Computed values

Formula & Case & Theory & Remark & Activation barrier from the separately adsorbed reactants [eV] \\
\hline
the reaction Ru(cymene)(tmm)* + O* → Ru(CH2C(CH)CH2)(cymene)* + OH* on Ru(0001) precovered with 7.5 O per nm² & 1.59 nm² cell, cymene: p-cymene, tmm: trimethylenemethane & RPBE//rev-vdW-DF2 & - & 1.10 \\
ZrCl4* + AlCl3* → AlCl4* + ZrCl3* on the Al-terminated (110) surface of D0₂₃ ZrAl3 & - & RPBE//rev-vdW-DF2 & a much lower path may exist; further bonds break past the saddle & 2.19 \\
reaction RhCl3* + H* → RhCl2* + HCl* on Rh(111) precovered with 11.9 H per nm² & 1.01 nm² cell & rev-vdW-DF2 & this method missed its lab check on clean surfaces' barriers; the barrier may be too high, as the path starts above the reactants' lowest state; the barrier may be too low, as DFT didn't follow the whole path; DFT didn't follow the whole path & 1.62 \\
reaction MoO2Cl2* + Al* → MoO2Cl* + AlCl* on Mo(110) precovered with 14.3 Al per nm² & 1.12 nm² cell & RPBE//rev-vdW-DF2 & it may split as it lands; the barrier may be too low, as DFT didn't follow the whole path & 0.68 \\
reaction NH* + O* → OH* + N* on Al/Cu-terminated θ-CuAl2(101) & - & RPBE//rev-vdW-DF2 & - & 1.28 \\
reaction CH2C(O)CCHC* + O* → CHC(O)CCHC* + OH* on the Ir(100) surface & - & RPBE//rev-vdW-DF2 & a lower path, on which other bonds change too, may exist & 0.96 \\
reaction Mo(N(CH3)2)4* + H* → Mo(N(CH3)2)3* + HN(CH3)2* on Si-terminated tetragonal MoSi2(112) precovered with 4.8 H per nm² & 1.65 nm² cell & optB88-vdW//rev-vdW-DF2 & the same calculation in rev-vdW-DF2 missed its lab check on clean surfaces' barriers; the barrier may be too low, as DFT didn't follow the whole path; DFT didn't follow the whole path & 1.52 \\
surface reaction between WBr5* and AlH2* giving WBr4* and AlH2Br* on tungsten (110) & - & optB88-vdW//rev-vdW-DF2 & the same calculation in rev-vdW-DF2 missed its lab check; the path may rise further; a much lower path may exist; only an estimate, as no saddle converged; further bonds break past the saddle & 3.50 \\